## α-Al2O3 (R-3c), interstitial W, charge +1, spin 1/2, about Ci symmetry, nucleus: W with 6 O at 2.13 to 2.15 Å and 2 Al at 2.28 Å, part of the defect and with the most spin
r2SCAN on HSE06 geometries results
remark: transition-metal guests' couplings missed their lab check; the orbital term is left out, and may be large; the isotropic part lacks core polarization; in a test radical the isotropic part was over 25% off the all-electron value
axial ¹⁸³W hyperfine coupling b (A∥ = a + 2b): 17.9 MHz